{"formula": "CaCu2Ga5", "sg": "Immm", "xc": "r2SCAN", "reflectance at a wavelength of 450 nm [%]": 70, "reflectance at a wavelength of 550 nm [%]": 72, "reflectance at a wavelength of 633 nm [%]": 69, "reflectance at a wavelength of 650 nm [%]": 68}
{"formula": "Ag7In2Ga2", "sg": "C2/m", "xc": "r2SCAN", "reflectance at a wavelength of 450 nm [%]": 75, "reflectance at a wavelength of 550 nm [%]": 78, "reflectance at a wavelength of 633 nm [%]": 78, "reflectance at a wavelength of 650 nm [%]": 78}
{"formula": "CaSb2", "sg": "Cmcm", "xc": "r2SCAN+rVV10", "reflectance at a wavelength of 450 nm [%]": 46, "reflectance at a wavelength of 550 nm [%]": 53, "reflectance at a wavelength of 633 nm [%]": 61, "reflectance at a wavelength of 650 nm [%]": 63}
{"formula": "Y4PI5", "sg": "C2/m", "xc": "r2SCAN+rVV10", "reflectance at a wavelength of 450 nm [%]": 17, "reflectance at a wavelength of 550 nm [%]": 33, "reflectance at a wavelength of 633 nm [%]": 31, "reflectance at a wavelength of 650 nm [%]": 32}